DFT results

crystal  space group  case  functional  result
tetragonal As4 Hg2 Si1 Sn1  I-4  +1% (001) biaxial strain  r2SCAN  elastic strain energy 1.214 meV atom⁻¹; mean in-plane normal stress in the tension-positive convention 0.728 GPa
trigonal S1 Se1 W1  P-3m1  -0.8% (0001) biaxial strain  r²SCAN+D3(BJ)  elastic strain energy 2.222 meV atom⁻¹; mean in-plane normal stress in the tension-positive convention -2.263 GPa
tetragonal Cu1 K1 Na4 O2 Se1  P4/mmm  -1.5% strain applied along the [001] axis  LDA  elastic strain energy 1.482 meV atom⁻¹; longitudinal stress in uniaxial tension (+) or compression (−) -1.667 GPa
Na2CaGeCl6  R3  -0.75% biaxial strain in the (0001) plane  PBEsol  elastic strain energy 0.327 meV atom⁻¹; mean in-plane normal stress in the tension-positive convention -0.276 GPa